Calculated properties

* CdPbTe2 [R3m], on the lattice of CdHgTe2: PW91 calculated lowest direct band-gap energy E_dir 1.533 eV
* tetragonal Ga₂PSb [P4̄m2], keeping the In₂PSb lattice: DFT-PBE compression modulus 16 GPa
* trigonal WMoS₃Te [P3m1], biaxial ε∥ = -1.5%, (0001) plane: PET-OMAD-S+D3(BJ) (machine-learned potential) strain energy per atom 6.852 meV per atom, mean in-plane stress σ∥ (positive = tensile) -4.172 GPa
* orthorhombic ScTaC₂ [Imma]: DFT-r2SCAN near-Fermi-level density of states (DOS, window half-width ≈ 0.4 eV) 0.151 states/eV per atom
* GeSi4C5 [P3m1]: DFT-PBEsol hole effective mass (harmonic mean over directions) 0.566 mₑ
* monoclinic BiVAs₂Cl₂ [Pm], keeping the LuVAs₂Cl₂ lattice: r2SCAN+rVV10 near-Fermi-level density of states (DOS, window half-width ≈ 0.2 eV) 0.292 states/eV per atom, near-EF spin polarization -10.18 %, largest local spin magnetic moment μ_spin 2.043 μ_B
* fluorite-type CoSi₂, biaxial ε∥ = -1%, (001) plane: PET-OMat-S (machine-learned potential) min. optical phonon freq. at Γ (imag. as negative) 302.4 cm⁻¹
* hexagonal WMoS₂Te₂ [P6̄m2], -1.5% axial strain in the [11̄00] direction: rVV10 mean strain normal to the load axis 0.316 %